{"compound": "a-SiO2 slab with 4.1 surface OH per nm²", "system": "MoCl5 adsorbed, 1.45 nm² cell", "method": "transition-state theory on HSE06-D3(BJ)//r2SCAN+rVV10", "remark": "not checked against measurements; one patch of a glass that a learned potential made; the slab has a lower form", "Arrhenius activation energy of molecular desorption at 250 °C [eV]": 1.07, "common logarithm of k_des in s⁻¹ for the molecularly adsorbed species leaving intact at 150 °C": 5.2, "common logarithm of k_des in s⁻¹ for the molecularly adsorbed species leaving intact at 250 °C": 7.6, "common logarithm of k_des in s⁻¹ for the molecularly adsorbed species leaving intact at 350 °C": 9.2, "common logarithm of k_des in s⁻¹ for the molecularly adsorbed species leaving intact at 450 °C": 10.4}
{"compound": "Ru(0001) (clean surface)", "system": "HfI4 adsorbed on a full inhibitor layer of pyridine (bound by pyridine → pyridine*; 2.5 per nm²), 1.57 nm² cell", "method": "transition-state theory on optB88-vdW//r2SCAN+rVV10", "remark": "not checked against measurements; with estimated vibrations", "Arrhenius activation energy of molecular desorption at 250 °C [eV]": 0.65, "common logarithm of k_des in s⁻¹ for the molecularly adsorbed species leaving intact at 150 °C": 10.0, "common logarithm of k_des in s⁻¹ for the molecularly adsorbed species leaving intact at 250 °C": 11.5, "common logarithm of k_des in s⁻¹ for the molecularly adsorbed species leaving intact at 350 °C": 12.5}